DFT results

formula & symmetry & method & result \\
\hline
CsF$_{6}$LuZn & P312, No. 149 & optB88-vdW & elastic stiffness c33 34.48 GPa; elastic stiffness c44 15.42 GPa; Poisson's ratio (Voigt–Reuss–Hill average) 0.346; polycrystalline longitudinal sound velocity 3.428 km s⁻¹; speed of sound (shear waves, polycrystal) 1.664 km s⁻¹; Debye temperature from elastic constants 208.3 K \\
CrB-type YGe & Cmcm & DFT (r2SCAN) & volume 23 Å3/atom \\
YTi2As3 & I4/mmm & DFT (PBEsol) & volume 19 Å3/atom \\
FeMn$_{3}$Ru$_{12}$ & Im-3m, No. 229 & MACE-MPA-0 (machine-learned potential) & compression modulus 255 GPa \\